Simulation summary

rev-vdW-DF2 run on WCl6(ads) → WCl5(ads) + Cl(ads) on tetragonal WSi2(112) (Si termination, Si precoverage 14.5 nm⁻²), A = 1.24 nm² (remark: this method missed its lab check on clean surfaces' barriers; the layer rearranges into a lower form than its reference; an adsorbed state may be short-lived; the search may have missed a lower arrangement of the layer) finished: barrier height from the adsorbed reactant to the transition state = 0.07 eV
r2SCAN molecular dynamics run on initially bare amorphous HfO2 surface modified by 0.8 added HCl per nm², recoil ejection of Cl from the surface, 1.19 nm² slab at 0 K, outermost Cl launched along the outward normal, 1 bond to substrate Hf (remark: not checked against measurements; a learned potential made the glass) finished: estimated kinetic energy remaining in the outward motion of Cl once free of the surface, given a recoil of 6.472 eV = 0.41 eV, estimated kinetic energy remaining in the outward motion of Cl once free of the surface, given a recoil of 7.993 eV = 1.96 eV
HSE run on V_O near the a-SiO2/β-Ga2O3(-201) interface, site 2.9 Å inside β-Ga2O3, measured from interface 1, coordinated by 4 Ga (remark: one site in one model; this method missed its lab check) finished: effective correlation energy U_eff at charge state 0 = 1.73 eV
r2SCAN+rVV10 run on α-cristobalite SiO2(101) with 4.9 single silanols per nm², band of the O-H stretch of hydrogen-bonded OH bonded to Si (the higher in wavenumber of 2 such; one mode per cell) at the reacting site after the step O-Ru(C5H5)(CO)2* + H2O → O-Ru(OH)(CO)2* + CpH (earlier: RuCpEt(CO)2 binds at O-H and loses Et as C2H6), 1.6 nm² cell (remark: such values missed their lab check in r2SCAN+rVV10; the product may have lower forms; rough for a hydrogen-bonded group) finished: anharmonic frequency (Morse estimate) = 3419 cm⁻¹
ωB97M-V//ωB97X-D3(BJ) run on gas-phase reaction Al(CH3CH(CH3)O)(CH3)2 + B(OH)(OSiH3)2 → Al(OB(OSiH3)2)(CH3)2 + CH3CH(CH3)OH, second reactant: a molecular model of boron's hydroxyl; surface modeled: silica (remark: not checked against measurements; the new group bends back onto the metal, which a surface may not allow) finished: enthalpy change from reactants to products at 298 K = -28.3 kJ mol⁻¹, reaction free energy ΔG at 100 °C and 1 bar = -20.2 kJ mol⁻¹, reaction free energy ΔG at 200 °C and 1 bar = -18.4 kJ mol⁻¹, reaction free energy ΔG at 300 °C and 1 bar = -16.7 kJ mol⁻¹, reaction free energy ΔG at 400 °C and 1 bar = -15.0 kJ mol⁻¹
rev-vdW-DF2 run on Mo((CH3)3CN)2(N(CH3)2)2 adsorbed on Mo(321) precovered with 9.0 NH per nm², 1.67 nm² cell (remark: the layer rearranges into a higher form than its reference, and a lower one may exist; it may split as it lands; the search may have missed a lower arrangement of the layer) finished: shortest Mo-Mo bond length at the adsorbate/surface interface = 3.08 Å, smallest bond length between N of the adsorbate and Mo of the surface = 2.20 Å, largest C-C bond length inside the adsorbate = 1.54 Å, d_max(Mo-N) within the adsorbate = 2.13 Å, d_max(C-N) within the adsorbate = 1.48 Å
r²SCAN run on amorphous Ga2O3 (a-Ga2O3), Ga atom (bonded to 4 O and 1 H; to 5 O without the defect; 1.93 Å from the defect) at an O vacancy with one H 2.9 Å away (charge -1; as H on metal; the missing O was bonded to 3 Ga; the metals nearest to the vacant site are Ga at 1.3 Å, Ga at 1.6 Å, Ga at 2.6 Å, Ga at 3.5 Å and Ga at 3.5 Å) (remark: not checked against measurements; a learned potential made the glass; metals trap two of the electrons; without the cell's charged background, about 0.2 eV higher per unit of positive charge; with the core hole its sign may differ) finished: initial-state ΔBE(Ga 1s) vs. the Ga mean in the defect-free film = -0.22 eV, defect-induced initial-state shift in the Ga 1s binding energy of the same atom = -0.14 eV
HSE run on V_As+O near the interface of Al2O3 and As-terminated In0.5Ga0.5As(001), at a depth of 1.1 Å in In0.5Ga0.5As, measured from interface 1 between its upper As-terminated (001) face and Al2O3 (remark: one site in one model; includes a wider rearrangement of the stack; this method missed its lab check) finished: (+1/-1) charge transition level above the VBM of In0.5Ga0.5As = 0.32 eV
HISS run on rutile O2Ti [P4_2/mnm], Al(Ti) defect, M_tot = 2 μ_B at q = +1, M_tot = 1 μ_B at q = 0 (remark: depends on the cell's size; such values missed their lab check) finished: vertical photoluminescence energy for electron capture at charge +1 = 1.65 eV
r2SCAN+rVV10 run on antipolar Pbca-Hf0.5Zr0.5O2 with 12.5% of the host cations replaced by aluminum and 3.12% of the oxygen sites left vacant to compensate, coherent with the (111) plane of the polar phase at +2% biaxial strain, in its own most stable orientation, one SQS supercell (Hf14Zr14Al4O62) finished: effective coordination number of Al = 5.0, average bond distance of Al to its bonded neighbors = 1.907 Å, effective coordination number of Hf = 6.4, average bond distance of Hf to its bonded neighbors = 2.125 Å, effective coordination number of Zr = 6.7, average bond distance of Zr to its bonded neighbors = 2.151 Å
HSE run on SiO2 on a 4H-SiC(11-20) substrate, C atom (bonded to 3 Si at 1.77 to 1.78 Å; 2.1 Å from the defect's centre; 6.7 Å into the 4H-SiC from the other interface) at a Si vacancy (charge -3; spin moment 1 μB; 6.8 Å into the 4H-SiC from the interface) in a stack (remark: one small model of the interface) finished: ground-state IAO charge of C = -1.19 e
TASK on r2SCAN+rVV10 geometries run on (001)-oriented polar orthorhombic Hf0.5Zr0.5O2 (space group Pca2_1) between short-circuited (110)-oriented molybdenum electrodes, 8 cation planes thick, ordered alloy, bcc Mo strained to fit the film, abrupt single-domain model, polarization counted from cubic fluorite, with Hf in place of all the outermost cations at its top interface, polarized away from the top interface (remark: the same calculation in HSE06 missed its lab check) finished: Φ_n (P pointing away from the interface) = 1.86 eV, electron barrier Φ_e at the interface with positive bound polarization charge = 1.94 eV, Schottky barrier for holes Φ_Bp (P away from the contact) = 3.47 eV, hole barrier height for polarization directed toward the interface = 3.40 eV